First-principles data

Crystal  Symmetry  Functional  Remark  Energy of mixing from CdO and ZnO in the F-43m structure [meV/atom]
ordered Zn0.75Cd0.25O  No. 215  DFT-LDA  doubtful: it includes the strain energy of another functional's geometry  21.58